| formula | symmetry | system | method | formation energy per atom [eV/atom] | experiment |
|---|---|---|---|---|---|
| post-perovskite calcium iridate | - | no spin | r²SCAN | -1.9 | - |
| orthorhombic CdTlSb | No. 62 | - | r²SCAN+rVV10 | -0.1 | - |
| tetragonal tungsten(VI) oxide | No. 140 | - | GGA-PBEsol | -2.2 | WO3 (P21/c): formation enthalpy -2.1839 eV/atom (298 K, yellow form) |
| monoclinic BaSi$_{2}$S$_{5}$ | No. 5 | - | r²SCAN+rVV10 | -1.3 | - |
| orthorhombic Th$_{3}$C | No. 71 | - | r²SCAN | -0.2 | - |
| cubic Ti$_{3}$Te | No. 225 | - | r²SCAN | -0.2 | - |
| orthorhombic Lu$_{4}$N$_{2}$S$_{3}$ | No. 58 | - | HSE | -2.0 | - |
| monoclinic hafnium selenite | No. 14 | - | GGA-PBE | -1.7 | - |
| tetragonal Na$_{6}$TaNbSe$_{8}$ | No. 81 | - | HSE | -1.1 | - |
| calcite-type iron borate | No. 167 | - | r²SCAN+U | -2.2 | - |
| cubic HfCo$_{2}$Zn | No. 225 | - | r²SCAN | -0.2 | - |
| Ba2LaNbO6 | C2/m | - | GGA-PBE | -3.0 | - |